gaseous ZnEt(OSiMe3), name: ethyl(trimethylsiloxo)zinc by ωB97X-D3(BJ) => center–ligand internuclear distance R(Zn–C) 1.934 Å, Zn–O interatomic distance 1.773 Å, C–Zn–O angle 179 °
gaseous ZnMe(OtBu)⁻, doublet, anion of: (tert-butoxo)(methyl)zinc by ωB97X-D3(BJ) (remark: the ion is at best metastable) => center–ligand internuclear distance R(Zn–C) 2.040 Å, Zn–O interatomic distance 1.916 Å, C–Zn–O angle 127 °
gaseous Zn(tBu)2, name: bis(tert-butyl)zinc by ωB97X-D3(BJ) => center–ligand internuclear distance R(Zn–C) 1.973 Å, carbon–zinc–carbon angle 180 °
gaseous [ZnMe(OAc)]2 by PBE0-D3(BJ) => d(Zn-C), centre to ligand 1.932 Å, shortest Zn-O distance, centre to ligand 1.951 Å, maximum Zn-O distance between the central atom and its ligands 1.967 Å, q(Zn) of the central atom, IAO 1.33 e, QTAIM charge on the central Zn 1.07 e, intramolecular distance between the two central atoms 3.103 Å
gaseous ZnEt2(OMe2) by PBE0-D3(BJ) => d(Zn-C), centre to ligand 1.953 Å, d(Zn-O), centre to ligand 2.468 Å, q(Zn) of the central atom, IAO 1.18 e, QTAIM charge on the central Zn 0.85 e
gaseous ZnEt(SH)⁺, doublet, cation of: ethyl(sulfanyl)zinc by ωB97X-D3(BJ) => center–ligand internuclear distance R(Zn–C) 2.151 Å, Zn–S interatomic distance 2.137 Å, C–Zn–S angle 177 °
product complex of the gas-phase ligand exchange Si(CH3)3(N(CH3)2) + Zn(C2H5)2 → Si(CH2CH3)(CH3)2(N(CH3)2) + Zn(C2H5)(CH3), total electron spin 0 by ωB97X-D3(BJ) => r_Zn–C (bond formed during the reaction) 1.98 Å, Zn-C MBO (bond formed on reaction) 1.03
gaseous Zn(CF3)2 by PBE0-D3(BJ) => d(Zn-C), centre to ligand 1.975 Å, q(Zn) of the central atom, IAO 1.15 e, QTAIM charge on the central Zn 0.94 e
gaseous ZnMe, name: methylzinc by ωB97X-D3(BJ) => Zn–C interatomic distance 2.018 Å
gaseous ZnEt2 by PBE0-D3(BJ) => d(Zn-C), centre to ligand 1.941 Å, q(Zn) of the central atom, IAO 1.14 e, QTAIM charge on the central Zn 0.80 e
gaseous Zn(CF3)Cl by PBE0-D3(BJ) => d(Zn-C), centre to ligand 1.965 Å, d(Zn-Cl), centre to ligand 2.070 Å, q(Zn) of the central atom, IAO 1.24 e, QTAIM charge on the central Zn 1.00 e
gaseous ZnMe(NiPr2)⁻, doublet, anion of: (diisopropylamido)(methyl)zinc by ωB97X-D3(BJ) (remark: the ion is at best metastable) => center–ligand internuclear distance R(Zn–C) 2.027 Å, Zn–N interatomic distance 1.925 Å, C–Zn–N angle 130 °
the gas-phase ligand exchange Zn(C2H5)2 + AlH3 → ZnH(C2H5) + AlH2(C2H5) by ωB97X-D3(BJ) => reacting Zn-C bond length in reactant 1 1.96 Å, Mayer's bond order for the reacting zinc-carbon bond in the first-listed reactant 0.97, Hirshfeld charge q_Zn in reactant 1 0.48 e, internuclear distance of the reacting Al–H bond in the second reactant 1.59 Å, Mayer bond order of the second reactant's reacting aluminum–hydrogen bond 0.95, Al Hirshfeld charge (reactant 2) 0.49 e
gaseous ZnEtBr⁻, doublet, anion of: bromo(ethyl)zinc by ωB97X-D3(BJ) => center–ligand internuclear distance R(Zn–C) 2.045 Å, Zn–Br interatomic distance 2.477 Å, Br–Zn–C angle 114 °
post-reaction complex of the ligand exchange Ga(CH<sub>3</sub>)<sub>3</sub> + Zn(C<sub>2</sub>H<sub>5</sub>)<sub>2</sub> → Ga(C<sub>2</sub>H<sub>5</sub>)(CH<sub>3</sub>)<sub>2</sub> + Zn(C<sub>2</sub>H<sub>5</sub>)(CH<sub>3</sub>) in the gas phase, total electron spin 0 by ωB97X-D3(BJ) => r_Zn–C (bond formed during the reaction) 1.99 Å, Zn-C MBO (bond formed on reaction) 0.94
gas-phase ligand exchange Zn(CH3)2 + Zn(C2H5)2 → Zn(C2H5)(CH3) + Zn(C2H5)(CH3) by ωB97X-D3(BJ) => Zn-C distance (shorter new bond in the product) 1.94 Å, Zn-C Mayer bond order (shorter new bond in the product) 1.01, Zn-C distance (longer new bond in the product) 1.95 Å, Zn-C Mayer bond order (longer new bond in the product) 0.97, net atomic charge of Zn in the product from Hirshfeld population analysis 0.48 e